crystal & case & theory & remark & result \\
\hline
reaction SiN(CH3)2* + H* → HN(CH3)2* + Si* on Si-terminated hexagonal MoSi2(10-11) & - & harmonic transition-state theory on RPBE//rev-vdW-DF2 & the saddle is only one stage's, and another may be higher; DFT didn't follow the whole path & log10(k$_f$/s⁻¹) at 200 °C, per site at unit coverages -0.2; log10(k$_f$/s⁻¹) at 300 °C, per site at unit coverages 2.2; log10(k$_f$/s⁻¹) at 400 °C, per site at unit coverages 3.8; log10 of the backward rate constant in site⁻¹ s⁻¹ at 300 °C and unit coverages 6.9 \\
the reaction Hf(NH)Cl3* → HfCl3* + NH* on Hf/N-terminated HfN(100) & - & harmonic transition-state theory on optB88-vdW//rev-vdW-DF2 & the same calculation in rev-vdW-DF2 missed its lab check on barriers; only an estimate, as no saddle converged & log10(k$_1$/s⁻¹), forward step, T = 200 °C -13.3; log10(k$_1$/s⁻¹), forward step, T = 300 °C -8.8; log10(k$_1$/s⁻¹), forward step, T = 400 °C -5.6 \\
bond scission in CHC* to give CH* and C* on the C49-TiSi$_2$(021) slab terminated by Si atoms (bulk cell with a < c < b) & - & harmonic transition-state theory on optB88-vdW//rev-vdW-DF2 & the same calculation in rev-vdW-DF2 missed its lab check on barriers & log10(k$_1$/s⁻¹), forward step, T = 200 °C 4.8; log10(k$_1$/s⁻¹), forward step, T = 300 °C 6.2; log10(k$_1$/s⁻¹), forward step, T = 400 °C 7.2; log10 of the backward rate constant in site⁻¹ s⁻¹ at 300 °C and unit coverages -0.5 \\
the reaction Rh(acac)* → Rh(CH3C(O)CHC(CH2)O)* + H* on Si-terminated MnP-type RhSi(011) (axes b < a < c) & acac: acetylacetonate & harmonic transition-state theory on r2SCAN+rVV10//rev-vdW-DF2 & the same calculation in rev-vdW-DF2 missed its lab check on barriers; the barrier may be too low, as DFT didn't follow the whole path & log10(k$_1$/s⁻¹), forward step, T = 200 °C 8.1; log10(k$_1$/s⁻¹), forward step, T = 300 °C 9.0; log10(k$_1$/s⁻¹), forward step, T = 400 °C 9.7; log10 of the backward rate constant in site⁻¹ s⁻¹ at 300 °C and unit coverages 13.1 \\
c-[CCHCHCHCHCH]* + O* → c-[CCCHCHCHCH]* + OH* on Ru(10-15) & - & harmonic transition-state theory on optB88-vdW//rev-vdW-DF2 & the same calculation in rev-vdW-DF2 missed its lab check on barriers & log10(k$_f$/s⁻¹) at 200 °C, per site at unit coverages -3.4; log10(k$_f$/s⁻¹) at 300 °C, per site at unit coverages -0.5; log10(k$_f$/s⁻¹) at 400 °C, per site at unit coverages 1.5; log10 of the backward rate constant in site⁻¹ s⁻¹ at 300 °C and unit coverages 3.2 \\
elementary step Ti(NH$_2$)Br* + H* → Ti(NH$_2$)* + HBr* on N/Ti-terminated TiN(100) & - & harmonic transition-state theory on RPBE//rev-vdW-DF2 & freeing the products takes more than this barrier; a lower minimum lies just before the saddle; a reactant or product has no intact minimum & log10(k$_f$/s⁻¹) at 200 °C, per site at unit coverages -14.7; log10(k$_f$/s⁻¹) at 300 °C, per site at unit coverages -9.8; log10(k$_f$/s⁻¹) at 400 °C, per site at unit coverages -6.3 \\
CH$_2$NC(CH$_3$)NC* + O* → CHNC(CH$_3$)NC* + OH* step on the (111) surface of Ni & - & harmonic transition-state theory on RPBE//rev-vdW-DF2 & - & log10(k$_f$/s⁻¹) at 200 °C, per site at unit coverages 0.5; log10(k$_f$/s⁻¹) at 300 °C, per site at unit coverages 2.7; log10(k$_f$/s⁻¹) at 400 °C, per site at unit coverages 4.3; log10 of the backward rate constant in site⁻¹ s⁻¹ at 300 °C and unit coverages 3.5 \\
reaction Rh(EtCp)(CO)2* + O* → Rh(EtCp)(CO)* + CO2* on Rh(111) & - & harmonic transition-state theory on r2SCAN+rVV10//rev-vdW-DF2 & the same calculation in rev-vdW-DF2 missed its lab check on barriers; the slab's lower magnetic state isn't used & log10(k$_f$/s⁻¹) at 200 °C, per site at unit coverages -2.0; log10(k$_f$/s⁻¹) at 300 °C, per site at unit coverages 0.6; log10(k$_f$/s⁻¹) at 400 °C, per site at unit coverages 2.4; log10 of the backward rate constant in site⁻¹ s⁻¹ at 300 °C and unit coverages 3.1 \\
the reaction CH2CH* → C2H2* + H* on Mo(321) & - & harmonic transition-state theory on rev-vdW-DF2 & this method missed its lab check on barriers & log10(k$_1$/s⁻¹), forward step, T = 200 °C 11.1; log10(k$_1$/s⁻¹), forward step, T = 300 °C 11.5; log10(k$_1$/s⁻¹), forward step, T = 400 °C 11.8; log10 of the backward rate constant in site⁻¹ s⁻¹ at 300 °C and unit coverages 2.6 \\
reaction TiCpCl2* → TiCpCl* + Cl* on Al-terminated γ-TiAl(110) & - & harmonic transition-state theory on r2SCAN+rVV10//rev-vdW-DF2 & the same calculation in rev-vdW-DF2 missed its lab check on barriers; the energy of spin polarization is rev-vdW-DF2's; the slab's lower magnetic state isn't used & log10(k$_1$/s⁻¹), forward step, T = 200 °C 9.4; log10(k$_1$/s⁻¹), forward step, T = 300 °C 10.0; log10(k$_1$/s⁻¹), forward step, T = 400 °C 10.5; log10 of the backward rate constant in site⁻¹ s⁻¹ at 300 °C and unit coverages 11.1 \\
dissociation of adsorbed CH$_3$NC(CH$_2$)NCH$_3$ into adsorbed CH$_3$NCNCH$_3$ and CH$_2$ on the Si-terminated CoSi$_2$(111) surface & - & harmonic transition-state theory on r2SCAN+rVV10//rev-vdW-DF2 & the same calculation in rev-vdW-DF2 missed its lab check on barriers; no saddle, as the path falls straight to the products & log10(k$_1$/s⁻¹), forward step, T = 200 °C 2.9; log10(k$_1$/s⁻¹), forward step, T = 300 °C 5.0; log10(k$_1$/s⁻¹), forward step, T = 400 °C 6.4; log10 of the backward rate constant in site⁻¹ s⁻¹ at 300 °C and unit coverages 2.6 \\
reaction AlH3(N(CH3)3)* → AlH2(N(CH3)3)* + H* on Al-terminated θ-CuAl2(001) & - & harmonic transition-state theory on optB88-vdW//rev-vdW-DF2 & the same calculation in rev-vdW-DF2 missed its lab check on barriers & log10(k$_1$/s⁻¹), forward step, T = 200 °C 6.5; log10(k$_1$/s⁻¹), forward step, T = 300 °C 7.8; log10(k$_1$/s⁻¹), forward step, T = 400 °C 8.6; log10 of the backward rate constant in site⁻¹ s⁻¹ at 300 °C and unit coverages 9.5; reactive sticking coefficient at 300 °C (log10) 0.0 \\
Ta(CH$_3$)$_3$Cl$_2$* + H* → Ta(CH$_3$)$_3$Cl* + HCl* on Al-terminated Al$_3$Ta(110) & - & harmonic transition-state theory on r2SCAN+rVV10//rev-vdW-DF2 & the same calculation in rev-vdW-DF2 missed its lab check on barriers; an adsorbed state has a lower form, perhaps behind a barrier; only an estimate, as no saddle converged & log10(k$_f$/s⁻¹) at 200 °C, per site at unit coverages 4.9; log10(k$_f$/s⁻¹) at 300 °C, per site at unit coverages 6.1; log10(k$_f$/s⁻¹) at 400 °C, per site at unit coverages 7.0 \\
CH$_3$NHCHCH$_2$(a) → CH$_3$NHCCH$_2$(a) + H(a) on the Co(0001) facet & - & harmonic transition-state theory on RPBE//rev-vdW-DF2 & - & log10(k$_1$/s⁻¹), forward step, T = 200 °C 8.7; log10(k$_1$/s⁻¹), forward step, T = 300 °C 9.6; log10(k$_1$/s⁻¹), forward step, T = 400 °C 10.2; log10 of the backward rate constant in site⁻¹ s⁻¹ at 300 °C and unit coverages 8.4; reactive sticking coefficient at 300 °C (log10) -8.1 \\
the reaction C2H6* → C2H5* + H* on Pt(111) & - & harmonic transition-state theory on rev-vdW-DF2 & this method missed its lab check on barriers & log10(k$_1$/s⁻¹), forward step, T = 200 °C 6.5; log10(k$_1$/s⁻¹), forward step, T = 300 °C 7.4; log10(k$_1$/s⁻¹), forward step, T = 400 °C 8.1; log10 of the backward rate constant in site⁻¹ s⁻¹ at 300 °C and unit coverages 6.1; reactive sticking coefficient at 300 °C (log10) -4.2 \\
the reaction Ni(dmap)2* → Ni(CH3N(CH3)CHCH(CH3)O)(dmap)* + H* on Ni/Si-terminated NiSi(111) precovered with 2.6 Si per nm² & 1.54 nm² cell, dmap: 1-dimethylamino-2-propoxide & harmonic transition-state theory on optB88-vdW//rev-vdW-DF2 & the same calculation in rev-vdW-DF2 missed its lab check on clean surfaces' barriers; may be too fast, as any rise to the separated fragments isn't counted & log10(k$_1$/s⁻¹), forward step, T = 200 °C -9.1; log10(k$_1$/s⁻¹), forward step, T = 300 °C -5.3; log10(k$_1$/s⁻¹), forward step, T = 400 °C -2.6; reactive sticking coefficient at 300 °C (log10) -6.2 \\
the reaction AlH(CH3)2* → Al(CH3)2* + H* on Al/Ni-terminated NiAl(110) precovered with 12.8 Al per nm² & 0.94 nm² cell & harmonic transition-state theory on RPBE//rev-vdW-DF2 & the surface itself rearranges & log10(k$_1$/s⁻¹), forward step, T = 200 °C 10.5; log10(k$_1$/s⁻¹), forward step, T = 300 °C 11.1; log10(k$_1$/s⁻¹), forward step, T = 400 °C 11.5; reactive sticking coefficient at 300 °C (log10) -0.2 \\
reaction Ni(Me-amd)* → Ni* + Me-amd* on Ni-terminated δ-Ni2Si(100) (axes b < a < c) & Me-amd: N,N'-dimethylacetamidinate & harmonic transition-state theory on rev-vdW-DF2 & this method missed its lab check on barriers & log10(k$_1$/s⁻¹), forward step, T = 200 °C 8.8; log10(k$_1$/s⁻¹), forward step, T = 300 °C 9.5; log10(k$_1$/s⁻¹), forward step, T = 400 °C 10.0; log10 of the backward rate constant in site⁻¹ s⁻¹ at 300 °C and unit coverages 10.2 \\
reaction W((CH3)3CN)2(N(CH3)2)2* → W((CH3)3CN)2(N(CH3)2)* + N(CH3)2* on W(110) & - & harmonic transition-state theory on RPBE//rev-vdW-DF2 & - & log10(k$_1$/s⁻¹), forward step, T = 200 °C 13.0; log10(k$_1$/s⁻¹), forward step, T = 300 °C 13.1; log10(k$_1$/s⁻¹), forward step, T = 400 °C 13.1; log10 of the backward rate constant in site⁻¹ s⁻¹ at 300 °C and unit coverages -0.7; reactive sticking coefficient at 300 °C (log10) -4.9 \\
the reaction SiClN(C(CH3)(NCH3))(CH3)* → Me-amd* + SiCl* on Si-terminated IrSi(011) (axes b < a < c) & Me-amd: N,N'-dimethylacetamidinate & harmonic transition-state theory on optB88-vdW//rev-vdW-DF2 & the same calculation in rev-vdW-DF2 missed its lab check on barriers & log10(k$_1$/s⁻¹), forward step, T = 200 °C 2.2; log10(k$_1$/s⁻¹), forward step, T = 300 °C 4.0; log10(k$_1$/s⁻¹), forward step, T = 400 °C 5.3; log10 of the backward rate constant in site⁻¹ s⁻¹ at 300 °C and unit coverages 8.4 \\
c-[CCHCH(O)CHCH]* + O* → c-[CCCH(O)CHCH]* + OH* on Ir(211) & - & harmonic transition-state theory on r2SCAN+rVV10//rev-vdW-DF2 & the same calculation in rev-vdW-DF2 missed its lab check on barriers & log10(k$_f$/s⁻¹) at 200 °C, per site at unit coverages -1.2; log10(k$_f$/s⁻¹) at 300 °C, per site at unit coverages 1.3; log10(k$_f$/s⁻¹) at 400 °C, per site at unit coverages 3.1; log10 of the backward rate constant in site⁻¹ s⁻¹ at 300 °C and unit coverages -0.5 \\
SiCl$_2$OH* dissociation to SiClOH* + Cl* over the Ru/Si-terminated CsCl-type RuSi(110) slab & - & harmonic transition-state theory on rev-vdW-DF2 & this method missed its lab check on barriers & log10(k$_1$/s⁻¹), forward step, T = 200 °C 6.5; log10(k$_1$/s⁻¹), forward step, T = 300 °C 7.7; log10(k$_1$/s⁻¹), forward step, T = 400 °C 8.5; log10 of the backward rate constant in site⁻¹ s⁻¹ at 300 °C and unit coverages 10.5 \\
dissociation of MoO(H$_2$O)N* into MoON* and H$_2$O* on Mo/N-terminated β-Mo$_2$N(001) & - & harmonic transition-state theory on optB88-vdW//rev-vdW-DF2 & the same calculation in rev-vdW-DF2 missed its lab check on barriers & log10(k$_1$/s⁻¹), forward step, T = 200 °C 7.2; log10(k$_1$/s⁻¹), forward step, T = 300 °C 8.2; log10(k$_1$/s⁻¹), forward step, T = 400 °C 8.9; log10 of the backward rate constant in site⁻¹ s⁻¹ at 300 °C and unit coverages 9.8 \\
the reaction Ta(N(CH3)2)4N* → Ta(N(CH3)2)3N* + N(CH3)2* on N-terminated ε-TaN(10-11) & - & harmonic transition-state theory on optB88-vdW//rev-vdW-DF2 & the same calculation in rev-vdW-DF2 missed its lab check on barriers; no saddle, as the path falls straight to the products & log10(k$_1$/s⁻¹), forward step, T = 200 °C 13.0; log10(k$_1$/s⁻¹), forward step, T = 300 °C 13.1; log10(k$_1$/s⁻¹), forward step, T = 400 °C 13.1; log10 of the backward rate constant in site⁻¹ s⁻¹ at 300 °C and unit coverages -6.0 \\
CHCHCHC* → CCHCHC* + H* on the Si-terminated NbSi$_2$(10-12) surface & - & harmonic transition-state theory on rev-vdW-DF2 & this method missed its lab check on barriers & log10(k$_1$/s⁻¹), forward step, T = 200 °C 5.7; log10(k$_1$/s⁻¹), forward step, T = 300 °C 7.0; log10(k$_1$/s⁻¹), forward step, T = 400 °C 7.9; log10 of the backward rate constant in site⁻¹ s⁻¹ at 300 °C and unit coverages 6.9 \\
SiCl$_2$I$_2$* → SiClI$_2$* + Cl* on the Si-terminated TaSi$_2$(10-12) surface & - & harmonic transition-state theory on r2SCAN+rVV10//rev-vdW-DF2 & the same calculation in rev-vdW-DF2 missed its lab check on barriers & log10(k$_1$/s⁻¹), forward step, T = 200 °C 7.9; log10(k$_1$/s⁻¹), forward step, T = 300 °C 8.7; log10(k$_1$/s⁻¹), forward step, T = 400 °C 9.2; log10 of the backward rate constant in site⁻¹ s⁻¹ at 300 °C and unit coverages -3.6; reactive sticking coefficient at 300 °C (log10) -3.9 \\
SiCl$_2$N(CH$_3$)$_2$* → SiClN(CH$_3$)$_2$* + Cl* on the Si-terminated Mo$_3$Si(110) surface & - & harmonic transition-state theory on r2SCAN+rVV10//rev-vdW-DF2 & the same calculation in rev-vdW-DF2 missed its lab check on barriers & log10(k$_1$/s⁻¹), forward step, T = 200 °C 8.0; log10(k$_1$/s⁻¹), forward step, T = 300 °C 8.9; log10(k$_1$/s⁻¹), forward step, T = 400 °C 9.5; log10 of the backward rate constant in site⁻¹ s⁻¹ at 300 °C and unit coverages 9.2 \\
dissociation of adsorbed CHCHCHCC into adsorbed CHCHCH and C2 on the Al-terminated RuAl(100) surface & - & harmonic transition-state theory on RPBE//rev-vdW-DF2 & the barrier may be too low, as DFT didn't follow the whole path & log10(k$_1$/s⁻¹), forward step, T = 200 °C 1.6; log10(k$_1$/s⁻¹), forward step, T = 300 °C 3.7; log10(k$_1$/s⁻¹), forward step, T = 400 °C 5.2; log10 of the backward rate constant in site⁻¹ s⁻¹ at 300 °C and unit coverages 4.7 \\
SiH$_2$OC(CH$_3$)(CHC(CH$_3$)(O))* → acac* + SiH$_2$* on Co/Si-terminated CoSi(100) & acac: acetylacetonate & harmonic transition-state theory on r2SCAN+rVV10//rev-vdW-DF2 & the same calculation in rev-vdW-DF2 missed its lab check on barriers; the slab's lower magnetic state isn't used; further bonds break past the saddle & log10(k$_1$/s⁻¹), forward step, T = 200 °C 1.5; log10(k$_1$/s⁻¹), forward step, T = 300 °C 3.5; log10(k$_1$/s⁻¹), forward step, T = 400 °C 5.0; log10 of the backward rate constant in site⁻¹ s⁻¹ at 300 °C and unit coverages 6.8 \\
the reaction TiCpCl3* + SiI3* → TiCpCl2* + SiClI3* on Si-terminated TiSi(210) (axes b < c < a) & - & harmonic transition-state theory on RPBE//rev-vdW-DF2 & an adsorbate has partly split; a lower path, on which other bonds change too, may exist; a much lower path may exist; further bonds break past the saddle & log10(k$_f$/s⁻¹) at 200 °C, per site at unit coverages 0.4; log10(k$_f$/s⁻¹) at 300 °C, per site at unit coverages 2.4; log10(k$_f$/s⁻¹) at 400 °C, per site at unit coverages 3.9; log10 of the backward rate constant in site⁻¹ s⁻¹ at 300 °C and unit coverages 2.1 \\
reaction Si(CH3)3(N(C(CH3)(NCH(CH3)2))(CH(CH3)2))* → Si(CH3)2(N(C(CH3)(NCH(CH3)2))(CH(CH3)2))* + CH3* on Cu(111) & - & harmonic transition-state theory on rev-vdW-DF2 & this method missed its lab check on barriers; the surface itself rearranges & log10(k$_1$/s⁻¹), forward step, T = 200 °C -11.4; log10(k$_1$/s⁻¹), forward step, T = 300 °C -7.5; log10(k$_1$/s⁻¹), forward step, T = 400 °C -4.8; log10 of the backward rate constant in site⁻¹ s⁻¹ at 300 °C and unit coverages -3.9; reactive sticking coefficient at 300 °C (log10) -18.2 \\
dissociation of Al(CH$_3$CH(CH$_2$)CH$_3$)2I* into Al(CH$_3$CH(CH$_2$)CH$_3$)2* and I* on Al/Sc-terminated Al$_3$Sc(111) & - & harmonic transition-state theory on rev-vdW-DF2 & this method missed its lab check on barriers; an adsorbate has partly split & log10(k$_1$/s⁻¹), forward step, T = 200 °C 11.9; log10(k$_1$/s⁻¹), forward step, T = 300 °C 12.0; log10(k$_1$/s⁻¹), forward step, T = 400 °C 12.0 \\